Computed values

Y2MnSe4 (Fd-3m) / PBE / lowest zone-centre optic mode frequency (negative when imaginary): 46.02 1/cm
cubic sodium tetraselenoantimonate, ε_biax = +2.4% in the (001) plane, all other strains zero / PBE / lowest zone-centre optic mode frequency (negative when imaginary): 34.84 1/cm
ilmenite-type zinc tin trioxide (R-3), ε_biax = +1.5% in the (0001) plane, all other strains zero / PBEsol / lowest zone-centre optic mode frequency (negative when imaginary): 103.1 1/cm
KLiSnN2 (P-4m2) / PET-OMat-S (machine-learned potential) / lowest zone-centre optic mode frequency (negative when imaginary): 86.68 1/cm
SnGeSTe (R3m), -1.2% biaxial strain in the (0001) plane / PBEsol / lowest zone-centre optic mode frequency (negative when imaginary): 71.65 1/cm
zirconium orthogermanate (C2/m), cell parameters taken from ZrTiO4 / MACE-MPA-0 (machine-learned potential) / lowest zone-centre optic mode frequency (negative when imaginary): 38.45 1/cm
gamma-magnesium dihydride, initial space group Pca2_1 / PBEsol / lowest zone-centre optic mode frequency (negative when imaginary): 176.9 1/cm / ε_∞ (isotropic average): 4.296 / long-wavelength refractive index n_∞ averaged over polarisation directions: 2.073; vs measured: MgH2 (P42/mnm): refractive index 1.95 (at 589 nm, middle principal value)
CsCl-type MgAu, ε_biax = +3% in the (111) plane, all other strains zero / PBE / lowest zone-centre optic mode frequency (negative when imaginary): 151.4 1/cm
Cu2O (Pn-3m), +4.5% uniaxial strain along [110] / PBEsol / lowest zone-centre optic mode frequency (negative when imaginary): 59.31 1/cm
HgZnSSe (R3m), -2.4% uniaxial strain along [0001] / PET-OMAD-S (machine-learned potential) / lowest zone-centre optic mode frequency (negative when imaginary): 31.02 1/cm
CdPbSSe (R3m) / AM05 / lowest zone-centre optic mode frequency (negative when imaginary): 67.66 1/cm
cubic indium mononitride, under uniaxial strain of -1.5% in the [110] direction / PBEsol / lowest zone-centre optic mode frequency (negative when imaginary): 451.7 1/cm
Sc3GaN4 (P4/mmm) / PET-MAD-S 1.6 (machine-learned potential) / lowest zone-centre optic mode frequency (negative when imaginary): 10.39 1/cm
SiGe (I-4m2), +1% uniaxial strain along [110] / MACE-MPA-0 (machine-learned potential) / lowest zone-centre optic mode frequency (negative when imaginary): 93.06 1/cm
Al2PAs (R3m) / PET-MAD-S 1.6 (machine-learned potential) / lowest zone-centre optic mode frequency (negative when imaginary): 91.39 1/cm
TaNbRu2 (P4/mmm) / PBEsol / lowest zone-centre optic mode frequency (negative when imaginary): 106.3 1/cm
Y2MgZrO6 (P2_1/c) / MACE-MPA-0+D3(BJ) (machine-learned potential) / lowest zone-centre optic mode frequency (negative when imaginary): 93.71 1/cm
GaAl2B3N6 (P3m1), +3% shear strain between [11-20] and [1-100] / PBEsol / lowest zone-centre optic mode frequency (negative when imaginary): 102.6 1/cm / ε_∞ (isotropic average): 5.098 / long-wavelength refractive index n_∞ averaged over polarisation directions: 2.258
wurtzite InP (P63mc) / r²SCAN / lowest zone-centre optic mode frequency (negative when imaginary): 56.25 1/cm
Ge3Si5 (Cmm2) / GFN1-xTB (tight binding) / lowest zone-centre optic mode frequency (negative when imaginary): 72.89 1/cm
h-ScN (P63/mmc), -1% uniaxial strain along [0001] / revPBE+D3(BJ)-ATM / lowest zone-centre optic mode frequency (negative when imaginary): 280.3 1/cm
MgFeF4 (Cmmm), under uniaxial strain of -2.25% in the [001] direction / PET-OMat-S (machine-learned potential) / lowest zone-centre optic mode frequency (negative when imaginary): 38.93 1/cm
rhombohedral elemental antimony (R-3m), under biaxial strain of +1% in the (0001) plane / PBE / lowest zone-centre optic mode frequency (negative when imaginary): 97.90 1/cm
Al2RuFeO6 (C2/m) / SevenNet-l3i5 (machine-learned potential) / lowest zone-centre optic mode frequency (negative when imaginary): -250.8 1/cm